Simulation summary

crystal; system; functional; remark; d_min(N–Ru), adsorbate N to surface Ru [Å]; maximum C–C bond distance in the adsorbate [Å]; adsorbate C–N bond length [Å]
C2H5-precovered Ru(0001) (4.9 C2H5 per nm²) with adsorbed (CH3)3CNH2; simulation cell of 1.02 nm² in the surface plane; rev-vdW-DF2; "the layer rearranges into a higher form than its reference, and a lower one may exist; the layer has a lower arrangement that the search missed; the search may have missed a lower arrangement of the layer"; 2.28; 1.54; 1.50